{"formula": "Be₃LaYAs₄", "sg": "P-6m2, No. 187", "xc": "WC", "average volume per atom [Å³/atom]": 22.3}